Simulation summary

- (1 1 0) PtAu$_3$ surface [Pmmm], 9.3 Å film: r2SCAN+SOC γ$_{surf}$ 1.09 J m⁻²
- Ti$_2$TaNi$_2$Al$_5$ [P4/mbm]: vdW-DF2 density of electronic states g(E) within roughly 0.4 eV on either side of the Fermi level 0.634 states/eV per atom
- Zr$_2$PdAl [P4/mmm], Hf-for-Zr substitution ($\mathrm{Hf_{Zr}}$), 1 in 16: v2-sregTM density of electronic states g(E) within roughly 0.4 eV on either side of the Fermi level 0.765 states/eV per atom
- BaRu$_2$O$_8$ [P$\bar{1}$], N-for-O substitution ($\mathrm{N_{O}}$) (site 3 of 3), 1 in 24: r2SCAN ΔE$_{sub}$ 2.43 eV